{"compound": "Tc4Ti2Sc", "space_group": "R-3m, No. 166", "system": "(11-26) face", "method": "DFT (r2SCAN)", "surface energy [J/m2]": 2.8}
{"compound": "SrSnO2", "space_group": "Pmmn", "method": "HSE06+D3", "computed band gap [eV]": 1.8}
{"compound": "Rb5C6", "space_group": "C222_1, No. 20", "method": "r2SCAN+rVV10", "volume [Å³/atom]": 38}
{"compound": "Al12SrSb6Se10", "space_group": "I-43m, No. 217", "method": "hybrid DFT (HSE06)", "computed band gap [eV]": 2.2}
{"compound": "AlBe2Ir", "space_group": "Fm-3m, No. 225", "method": "DFT (r2SCAN)", "formation energy [eV/atom]": -0.4}
{"compound": "UTh3C4", "space_group": "Cmmm, No. 65", "system": "(201) face", "method": "DFT (r2SCAN)", "remark": "on (201), N next to Th, H to C and Th", "barrier to splitting adsorbed NH3 in r2SCAN [eV]": 0.34, "transition-state energy for splitting NH3 in r2SCAN [eV]": -0.26}
{"compound": "ZnSrSbF", "space_group": "P4/nmm, No. 129", "method": "DFT (r2SCAN)", "density [g/cm³]": 5.58, "cohesive energy [eV/atom]": 3.64}
{"compound": "RuSrSi2", "space_group": "Cmcm, No. 63", "system": "(150) face", "method": "DFT (r2SCAN)", "surface energy [J/m2]": 1.0}
{"compound": "Hf4Bi4Ba3K5O24", "space_group": "P-42m, No. 111", "method": "DFT (r2SCAN)", "bulk modulus [GPa]": 147}
{"compound": "CuB2O4", "space_group": "P2_1/c, No. 14", "method": "DFT (r2SCAN)", "largest atomic moment [μB]": 0.71, "magnetisation [T]": 0.00, "lead of parallel spins over the best other order [meV per magnetic atom]": -6.1}
{"compound": "PdLi2H2", "space_group": "I4/mmm, No. 139", "method": "DFT (r2SCAN)", "shear modulus [GPa]": 33, "Young's modulus [GPa]": 80}
{"compound": "RuPtBi12Y2O24", "space_group": "R-3, No. 148", "method": "hybrid DFT (HSE06)", "computed band gap [eV]": 1.9}
{"compound": "LiB2PN4", "space_group": "I-42m, No. 121", "system": "(100) face", "method": "DFT (r2SCAN)", "surface energy [J/m2]": 1.4}
{"compound": "Cs2BaSrBr6", "space_group": "P21/c", "method": "DFT (r2SCAN)", "magnetic moment [μB/atom]": 0.0}
{"compound": "Cs2S3O10", "space_group": "C2/c, No. 15", "method": "r2SCAN+rVV10, with faces that a learned potential relaxed and DFT didn't", "formation energy of a 5 nm particle, from slabs that a learned potential relaxed and DFT didn't [eV per atom]": -1.665}
{"compound": "ZnTl2O4", "space_group": "Fd-3m, No. 227", "method": "hybrid DFT (HSE06)", "magnetic moment [μB/atom]": 0.0}